compound; symmetry; case; functional; remark; result
Ir4CuB3; Pmmm; -; r2SCAN; -; formation enthalpy -0.22 eV atom⁻¹
Li2MnW2O8; P-1; -; r2SCAN+U; -; "max. atomic moment 4.18 μB; saturation magnetisation μ_0M_s 0.00 T; FM stabilisation energy against the most favourable competing order -3 meV per magnetic atom"
sphalerite-type CdSe; -; Na at an interstitial site; the study of a defect (r2SCAN, against HSE06's band edges); -; "defect formation energy at mid-gap under the most favorable growth conditions -0.05 eV; interstitial E_f at EF = Eg/2 (elemental chemical potential) -1.28 eV"
CuAl2O4 spinel(311) surface; -; -; r2SCAN; may be polar; surface energy 1.61 J m-2
Rb2CuTaSe4; Fddd; -; r2SCAN; -; electronic part of the relative permittivity at the r²SCAN level 4.31
cubic CaZrO3; -; -; r2SCAN; -; theoretical smallest direct gap 4.23 eV
Cu2MgSnS4; I-42m; -; r2SCAN; -; "volumetric mass density 4.01 g/cm3; energy relative to the most stable decomposition products 19 meV per atom; cohesive energy per atom 3.80 eV atom⁻¹"
GeSi7(100) surface; P-43m; -; RPBE; on (100), next to Si; RPBE dissociative adsorption energy of H2 (adjacent fragments) -1.68 eV
CaMgBi; P4/nmm; -; r2SCAN+rVV10; -; "G-modulus 18 GPa; Young's modulus of elasticity 47 GPa"
Bi2AsSe2; C2/m; -; r2SCAN+D4; -; "volumetric mass density 7.72 g/cm3; energy relative to the most stable decomposition products 18 meV per atom"
LaY3O6; Ia-3; N at an interstitial site; r2SCAN, against HSE06's band edges; -; "donor ionization energy 3.30 eV; acceptor CTL w.r.t. VBM 2.42 eV; depth of the deepest CTL from the closest band edge 2.42 eV"
AgZnGaS3; Cm; -; HSE06; -; "theoretical smallest direct gap 2.03 eV; theoretical SOC-corrected band gap 1.98 eV"
pyrite-type MgSe2; Pa-3; -; HSE06; -; "theoretical smallest direct gap 2.83 eV; theoretical SOC-corrected band gap 2.62 eV"
CsCuHfSe3; Cmcm; -; an optimally tuned hybrid (PBE-based, with a spin-orbit correction); -; theoretical optimally tuned hybrid-functional separation between the lowest direct gap and the fundamental gap 0.00 eV
Hg3BeTe4(110) surface; P-43m; against: water; r2SCAN+rVV10; -; "semi-local DFT ionization potential (IP) 5.15 eV; E_vac − E_CBM (semilocal DFT) 4.48 eV"
BiGe3Te6(001) surface; P21/m; -; r2SCAN+rVV10; perhaps lowered by a distortion; surface energy 0.31 J m-2